With PET-OMAD-S (machine-learned potential), we obtain for CaMg3O4 in Pmmm (remark: without LO-TO splitting) a highest Γ-point phonon frequency of 577 cm^-1.

With DFT-PBEsol, we obtain for CuAsS in P-3m1 (-2.4% biaxial strain in the (10-10) plane) (remark: without LO-TO splitting) a highest Γ-point phonon frequency of 371 cm^-1.

With DFT (r2SCAN), we obtain for Al2Cu2STe3 in C2 a static relative permittivity of 9.9.

Calculations on Ag3ZnCa6Ba2 in I4mm with HISS yield a calculated bandgap of 0.00 eV.